DFT results

Formula & Space group & System & Method & Remark & Result \\
\hline
ZnSiCS & R3m, rhombohedral & nanosheet, 3 ML & DFT (LDA) & doubtful & work function 4.37 eV \\
MoTaS4 & P-6m2, hexagonal & - & PBE+D3(BJ) & - & density of states within about 0.4 eV of the Fermi level 0.327 states/eV per atom; shear modulus (Hill average) 36.39 GPa; Young's modulus (Hill average) 90.89 GPa; elastic constant C11 211.9 GPa; elastic constant C12 62.08 GPa; elastic constant C13 8.52 GPa \\